Simulation summary

According to DFT (PBE), the (11-20) surface of GaAlNAs in P3m1 (5.4 Å film) has a nearest-neighbor distance averaged over all atoms of 2.015 Å, a slab thickness between the outermost nuclei of 4.572 Å and a minimum atomic pair distance r_min of 1.815 Å.